DFT results

r2SCAN+D3(BJ)+SOC gives V4SiSb2 in C2/c a density of states within about 0.4 eV of the Fermi level of 0.781 states/eV per atom. HSEsol predicts that the Ti_W defect (site 3 of 5) in ordered WGe0.2Si1.8 in I4mm (20% Ti-doped) has a density of states within about 0.4 eV of the Fermi level of 0.158 states/eV per atom. r²SCAN gives the neutral N_i defect in LaY4Se5 in R-3m (30 atoms per supercell) a density of states within about 0.4 eV of the Fermi level of 0.426 states/eV per atom. TM predicts that the neutral Al_Ga defect in ordered HfGa0.5Al1.5 in R-3m (24 atoms per supercell) has a density of states within about 0.4 eV of the Fermi level of 0.370 states/eV per atom. r2SCAN+rVV10 gives the neutral V_Co defect (4-fold site) in MgCo6SbAs3 in P-6m2 (33 atoms per supercell) a density of states within about 0.4 eV of the Fermi level of 0.535 states/eV per atom, a spin polarisation near the Fermi level of -3.74 %, a net spin moment of the cell of 12.25 μB and a largest spin moment on one atom of 1.252 μB. HSE12s gives Bi substituting for Ir in post-perovskite CaIrO3 (1 in 6) a density of states within about 0.4 eV of the Fermi level of 0.224 states/eV per atom. GGA-PBEsol gives the Mo_Ti defect in TiV7 in R-3m (1 out of 4) a density of states within about 0.4 eV of the Fermi level of 1.589 states/eV per atom. optPBE-vdW gives Zr4Co7Ge3Si3 in R3m a density of states within about 0.4 eV of the Fermi level of 0.532 states/eV per atom. r2SCAN+SOC gives Ba substituting for La in Mg9LaY2 in R-3m (1 in 4) a density of states within about 0.4 eV of the Fermi level of 0.801 states/eV per atom. HISS predicts that Fe3Al4 in C2/m has a density of states within about 0.4 eV of the Fermi level of 0.189 states/eV per atom, a spin polarisation near the Fermi level of -10.83 % and a largest spin moment on one atom of 2.760 μB. rSCAN predicts that CaCu5-type LaNi5 has a density of states within about 0.4 eV of the Fermi level of 0.883 states/eV per atom, a spin polarisation near the Fermi level of -49.60 % and a largest spin moment on one atom of 0.424 μB. r²SCAN gives the Sb_Sn defect in Gd2Au2Sn in P4/mbm (1 out of 6) a density of states within about 0.4 eV of the Fermi level of 0.478 states/eV per atom, a spin polarisation near the Fermi level of -3.49 %, a net spin moment of the cell of 86.91 μB and a largest spin moment on one atom of 7.120 μB. GGA-PBEsol gives Si substituting for C (site 2 of 3) in Zr7C3N4 in Cm (1 in 9) a density of states within about 0.4 eV of the Fermi level of 0.254 states/eV per atom. r²SCAN predicts that Mo2CoNi2Si4 in Imm2 has a density of states within about 0.4 eV of the Fermi level of 0.470 states/eV per atom, a shear modulus (Hill average) of 72.89 GPa, a Young's modulus (Hill average) of 193.9 GPa, a Poisson's ratio (Hill average) of 0.330, a longitudinal speed of sound in a polycrystal of 6.700 km/s and a transverse speed of sound in a polycrystal of 3.373 km/s. OFR2 predicts that Hf4Cr2CN5 in P-3m1 has a density of states within about 0.4 eV of the Fermi level of 0.301 states/eV per atom, a spin polarisation near the Fermi level of 2.99 % and a largest spin moment on one atom of 2.658 μB. HSE12s predicts that the S_P defect in Ti8C3P2N3 in P-3m1 (16.7% S-doped) has a density of states within about 0.4 eV of the Fermi level of 0.234 states/eV per atom.